GGA-PBEsol predicts that Cu2GaBSeS3 (Cc) has an energy of mixing from Cu2GaBSe4 and Cu2GaBS4 in the Ama2 structure of 3.96 meV/atom. DFT-LDA predicts that tin substituting for aluminum in monoclinic Ga<sub>2</sub>AlAsSe<sub>3</sub> (Cm) (1 in 6) (remark: doubtful: it includes the strain energy of another functional's geometry) has a substitution energy of 2.00 eV. vdW-DF3-opt1 gives the (110) surface of LiNbOsSn (F-43m) (6.7 Å film) a work function of 4.11 eV. r²SCAN gives Ge substituting for Ga in Ti2GaN (P63/mmc) (1 in 8) a substitution energy of 0.01 eV. GGA-PBEsol gives the (110) surface plane of tetragonal Mn<sub>8</sub>Si (I4/mmm) (10.4 Å film) (remark: doubtful) a work function of 4.85 eV. GGA-PBEsol gives monoclinic InGa<sub>3</sub>As<sub>3</sub>Bi (Cm) a density of states within about 0.4 eV of the Fermi level of 0.194 states/eV per atom. HISS gives Nb6Ag3Hg (Amm2) a density of states within about 0.4 eV of the Fermi level of 0.422 states/eV per atom and an energy of mixing from Nb3Ag2 and Nb3Hg2 in the I4/mmm structure of -25.38 meV/atom. HSE predicts that molybdenum substituting for tantalum in cubic K<sub>2</sub>TaRuO<sub>6</sub> (Fm-3m) (1 in 4) (remark: not the ground state; doubtful) has a net spin moment of the cell of 5 μB and a largest spin moment on one atom of 1.972 μB. HSE gives monoclinic Rb<sub>3</sub>LuF<sub>6</sub> (C2/m) a computed smallest direct gap of 7.954 eV. HLE17 predicts that the (110) surface plane of cubic TaW<sub>2</sub>Mo (F-43m) (4.5 Å film) (remark: doubtful) has a density of states within about 0.2 eV of the Fermi level of 0.911 states/eV per atom. PBEsol+D3 predicts that bismuth substituting for tellurium in tetragonal Mg<sub>2</sub>CdHgTe<sub>4</sub> (I-4) (1 in 16) (remark: doubtful: it includes the strain energy of another functional's geometry) has a substitution energy of 2.02 eV. GGA-PBEsol predicts that the (001) surface plane of monoclinic CdSnGe<sub>2</sub>O<sub>6</sub> (C2/c) (7.9 Å film) has an ionization potential of 5.39 eV. GW (G0W0 from r²SCAN) gives Pd substituting for Li in RbLiMoO4 (Cc) (1 in 4) a computed gap between filled and empty levels of 3.264 eV. r²SCAN gives orthorhombic MgCu<sub>6</sub>Al (Amm2) a lattice constant a of 4.250 Å, a lattice constant b of 5.201 Å, a lattice constant c of 9.016 Å, a density of 7.208 g/cm³, a mean distance to the nearest neighbour of 2.563 Å and a mean distance from Mg to its 12 nearest neighbours of 2.616 Å. GGA-PBEsol gives ruthenium substituting for indium (site 2 of 3) in monoclinic In<sub>2</sub>AlP<sub>3</sub> (C2) (1 in 16) a computed widest gap near the Fermi level of 0.460 eV and a computed gap between filled and empty levels of 0.000 eV. HSE gives monoclinic K<sub>2</sub>AuBr<sub>5</sub> (C2/m) a formation energy of -1.09 eV/atom. r²SCAN predicts that the neutral oxygen self-interstitial in monoclinic Ba<sub>2</sub>SrReO<sub>6</sub> (C2/m) (30-atom cell) has a density of states within about 0.4 eV of the Fermi level of 0.319 states/eV per atom. r²SCAN predicts that a 2D form of monoclinic Ti<sub>2</sub>ZrMoTe<sub>8</sub> (P2/m) (2 layers) (remark: not the ground state; doubtful) has a spin polarisation near the Fermi level of 37.28 %. rev-vdW-DF2 predicts that a 2D form of orthorhombic Pb<sub>5</sub>SnSe<sub>6</sub> (Amm2) (2 layers) (remark: doubtful) has an electron affinity of 3.48 eV. r²SCAN predicts that a neutral arsenic monovacancy in monoclinic B<sub>2</sub>PAs (Cm) (under +1.2% of biaxial strain in the (10-10) plane ({211} on the underlying cubic axes), 36-atom cell) has a net spin moment of the cell of 1 μB and a largest spin moment on one atom of 0.314 μB. r²SCAN gives a neutral H interstitial in Ba6PdN (C2/m) (32-atom cell) a largest shift of a host atom of 0.224 Å. rev-vdW-DF2 predicts that orthorhombic Br<sub>4</sub>I<sub>3</sub>Cl (Imm2) has a shear modulus (Hill average) of 6.15 GPa, a Young's modulus (Hill average) of 15.77 GPa, a highest zone-centre vibration of the computed cell of 203.9 cm⁻¹, an energy of mixing from BrCl and BrI in the Cmcm structure of -9.036 meV/atom and a Poisson's ratio (Hill average) of 0.281. HSE gives iodine substituting for chlorine (site 2 of 4) in monoclinic Sc<sub>5</sub>CCl<sub>8</sub> (C2/m) (1 in 16) a density of states within about 0.4 eV of the Fermi level of 0.252 states/eV per atom. GGA-PBEsol gives chromium substituting for zinc in stannite-type copper zinc germanium sulfide (1 in 5) a computed gap between filled and empty levels of 0.087 eV.